1. Cu (Fm-3m), (111) cleavage with Bi replacing Cu atoms at the fracture plane, 4.52 Bi atoms/nm² (1 per 4 primitive surface cells), charge-neutral supercell, cleaved between atomic layers 2.06 Å apart, Bi on the relaxed cleavage surface: r2SCAN vacuum work function (of the face with Bi) 4.11 eV
2. Mo (Im-3m), (9 9 -2) surface, unreconstructed, vicinal to (110): r2SCAN+rVV10 on rescaled PBEsol geometries (remark: not checked against measurements) vacuum work function 4.47 eV
3. Ni2Si (Pnma), (102) surface, outer planes as cut: Ni/Ni2/Ni/Ni at depths of 0.0/0.5/0.7/0.8 Å, axes: 5.0 × 3.7 × 7.0 Å: rev-vdW-DF2 (remark: not checked against measurements) vacuum work function 4.86 eV [lab value: Ni2Si (Pnma): work function = 4.94 eV]
4. two layers of pseudomorphic Pd on Ru(0001): RPBE (remark: the added element's arrangement is assumed) vacuum work function 5.09 eV
5. bare NiAl(110): RPBE vacuum work function 4.61 eV